DFT results

When Mg_Al in GaAl3O6 [P-1] (site multiplicity 2, Wyckoff letter i, coordinates 0.32, 0.08, 0.68) is calculated with r²SCAN with HSE06 band edges (remark: further charges may be stable), the number of unpaired electrons (q = 0) is 1 and the number of unpaired electrons (q = -1) is 0.00.
We ran hybrid DFT (HSE06) on Se_S–V_Mo in 2H-molybdenum disulphide (remark: Se_S–v_Mo(-3) may not be converged; v_Mo(-3) may not be converged) and found that its E_bind ((Se_S-V_Mo)⁻³ from Se_S⁰ + V_Mo⁻³, energy released on pairing) is 0.15 eV.